Simulation summary

Q: What does r2SCAN meta-GGA give for a Ga atom (bonded to 4 O; 2.79 Å from the defect) at interstitial H (charge -1; as H on metal; nearest metals Zn at 1.8 Å, In at 1.9 Å, Zn at 2.5 Å, Ga at 2.8 Å and In at 3.1 Å) in low-density a-InGaZnO₄ (ρ = 5.53 g/cm³) (remark: not checked against measurements; a learned potential made the glass; usually not the lowest form at this charge; without the cell's charged background, about 0.2 eV higher per unit of positive charge; with the core hole its sign may differ)?
A: The initial-state Ga 1s binding-energy shift (relative to its element's mean in the defect-free film) is -0.24 eV and the initial-state Ga 1s binding-energy shift (relative to the same atom without the defect) is -0.21 eV.

Task: estimate the harmonic transition-state theory on rev-vdW-DF2 result for the conversion of adsorbed Ru(acac)3 and adsorbed atomic oxygen into adsorbed Ru(CH₃C(O)CHC(CH₂)O)(acac)2 and adsorbed OH on Ru(0001) (acac: acetylacetonate) (remark: this method missed its lab check on barriers; an adsorbed state has a lower form, perhaps behind a barrier; the barrier may be too low, as DFT didn't follow the whole path).
Answer: log10 of the forward rate constant in s⁻¹ (200 °C, per site at unit coverages) 1.8, log10 of the forward rate constant in s⁻¹ (300 °C, per site at unit coverages) 3.7 and log10 of the forward rate constant in s⁻¹ (400 °C, per site at unit coverages) 5.0

Task: estimate the PBEsol ΔSCF on r2SCAN+rVV10 geometries result for an Al atom (bonded to 2 C and Cl, and to O of the surface) of intact adsorbed AlMe2Cl on α-quartz SiO₂(0001) surface at a geminal hydroxyl coverage of 9.7 nm⁻² (surface coverage 0.70 nm⁻²) (remark: not checked against measurements).
Answer: core-level Al 2p3/2 binding-energy shift (relative to Al bonded to 2 C and Cl in gaseous AlMe2Cl) -1.61 eV

Q: What does r2SCAN meta-GGA give for Si migration by the vacancy mechanism in wurtzite GaN (P63mc) (path: the lowest for long-range travel within one plane, on Ga's site, paired with a vacancy of Ga, charge -2) (remark: a rival form or path lies close; not checked against measurements)?
A: The migration volume (positive if pressure raises the barrier) is -4.4 Å³, the slope of the migration barrier with tensile biaxial strain in the (001) plane is 59 meV/%, the slope of the migration barrier with tensile strain under uniaxial stress along [100] (minimum over orientations) is -30 meV/% and the slope of the migration barrier with tensile strain under uniaxial stress along [100] (maximum over orientations) is 120 meV/%.

Task: estimate the ωB97M-V/SMD//B3LYP-D4 with 12 explicit outer waters and a learned potential's vibrations result for the aqueous conversion of [Ce(NH3)(OH)(H2O)7]³⁺ (capped square antiprismatic, singlet) to [Ce(NH3)(OH)(H2O)6]³⁺ (dodecahedral, singlet) (equation balanced using liquid H2O) (remark: not checked against measurements; unsure by about 10 kJ/mol).
Answer: standard Gibbs energy change at 25 °C 28.0 kJ/mol

Task: estimate the r2SCAN meta-GGA result for an O atom (bonded to 1 In, 1 Ga and 2 Zn; 3.80 Å from the defect) at interstitial H (charge -1; as a hydroxyl; nearest metals In at 2.5 Å, In at 2.6 Å, In at 2.6 Å, In at 2.7 Å and Zn at 3.4 Å) in non-crystalline In–Ga–Zn oxide with [In]:[Ga]:[Zn] = 5:1:3 (remark: not checked against measurements; a learned potential made the glass; it may ionize in a larger cell; metals trap two of the electrons, and in HSE06 such forms are almost never as stable as charge +1; includes a lasting rearrangement of the glass; without the cell's charged background, about 0.2 eV higher per unit of positive charge; with the core hole its sign may differ).
Answer: initial-state O 1s binding-energy shift (relative to its element's mean in the defect-free film) -0.01 eV and initial-state O 1s binding-energy shift (relative to the same atom without the defect) 0.30 eV

Task: estimate the harmonic transition-state theory on optB88-vdW//rev-vdW-DF2 result for the reaction Ru(CH3C(CH2)C(CH2)CH2)* → Ru* + CH3C(CH2)C(CH2)CH2* on Ru/Si-terminated CsCl-type RuSi(110) (remark: the same calculation in rev-vdW-DF2 missed its lab check on barriers; a much lower path may exist; DFT didn't follow the whole path).
Answer: log10 of the forward rate constant in s⁻¹ (200 °C) -15.8, log10 of the forward rate constant in s⁻¹ (300 °C) -10.6, log10 of the forward rate constant in s⁻¹ (400 °C) -6.9 and log10 of the backward rate constant in s⁻¹ (300 °C, per site at unit coverages) 0.8

Q: What does r2SCAN + T-matrix and Boltzmann transport give for B_O in magnesia (net charge +3, off-centre B in the optimised geometry, akin to an interstitial with an adjacent vacancy, scattering by mobile carriers omitted) (remark: this method missed its lab check on dopants that give free carriers; the defect's scattering is probably a little low)?
A: The threshold defect concentration (lowering the lattice thermal conductivity at 300 K by 10%) is 1.6e+19 cm⁻³ and the threshold defect concentration (lowering the lattice thermal conductivity at 300 K by 50%) is 2.2e+20 cm⁻³.

Task: estimate the LC-ωPBE-D3(BJ)/SMD//B3LYP-D4 result for the aqueous cleavage of the Ge-Ge bond of GeH2(GeH3)-GeH3 (a cluster model of germanium) by HO2⁻ (keeping its O-O bond) (microsolvated by 3 additional H2O, c(etchant) = 1 mol/L, direct path without an adduct) (remark: this method missed its lab check; ωB97M-V's barriers for Ge and SiGe are far above those from measured etch rates).
Answer: Gibbs energy barrier at 25 °C (largest rise from the reactants or any minimum reached first) 115.6 kJ/mol and log10 of the Eyring rate per bond in s⁻¹ (25 °C, 1 mol/L of etchant) -7.5

Task: estimate the r2SCAN+rVV10 result for the etch step HF(g) → F (on 1 Si) + H (on 1 Si) (HF breaking its H-F bond) on clean Pnma-NiSi(010) (shortest cell edge along b) (in-plane supercell area: 1.13 nm2) (remark: not checked against measurements; no saddle was found; the barrier from the intact adsorbed state is unknown; the surface is metastable, as it has a lower form).
Answer: activation barrier (from the start of the path) 0.00 eV

Task: estimate the HSE06 (partly with r2SCAN force constants) + T-matrix and Boltzmann transport result for Li_Be in wurtzite beryllia (P6₃mc, No. 186) (direction-averaged, q = -1, n_def = 1e20 cm⁻³, carrier-phonon scattering not included) (remark: the same calculation in r2SCAN missed its lab check on dopants that give free carriers; the defect's scattering is probably a little low).
Answer: lattice thermal conductivity at 300 K (with only the defect's force-constant change) 239 W/(m K)

Q: What does ωB97X-D3(BJ) give for gaseous WH4 (name: tungsten tetrahydride)?
A: The zero-point energy is 0.694 eV, the lowest harmonic wavenumber is 589 cm-1 and the highest harmonic wavenumber is 2049 cm-1.

Q: What does B2GP-PLYP-D3(BJ)//ωB97X-D3(BJ) give for the gas-phase dissociative electron attachment e⁻ + ZnCl(dmp) → Zn(dmp)⁻ (rearranged) + Cl (dmp: 3-dimethylaminopropyl) (remark: not checked against measurements)?
A: The thermochemical threshold energy at 0 K is 4.42 eV.

Q: What does r2SCAN+rVV10 give for the (100) surface of non-polar orthorhombic (Pbcn) ZrO2 (with water at a chemical potential of -1.0 eV from a free molecule's energy at 0 K, lowest termination found) (remark: not checked against measurements; the Pbcn crystal isn't quite a minimum)?
A: The water coverage is 6.9 H2O per nm².

Task: estimate the transition-state theory on rev-vdW-DF2//r2SCAN+rVV10 result for HfCl4 adsorbed on a full inhibitor layer of hexanethiol (bound by HexSH → C6H13S* + ½ H2; 6.1 per nm²) on clean (111) surface of copper (cell footprint 1.48 nm², gas pressure set to 10 Pa) (remark: not checked against measurements; with estimated vibrations).
Answer: log10 of the equilibrium fractional coverage by the intact molecule, ignoring reactions (250 °C) -11.1

Q: What does B3LYP-D4/C-PCM give for the second intermediate in the aqueous cleavage of the Si-O bond of Si(OH)F2-OSiH3 (a cluster model of SiO2) by F⁻ (2 further explicit waters, etchant at 1 mol/L, associative path; at this point: adduct)?
A: The Si-O distance (bond to the leaving group) is 1.706 Å.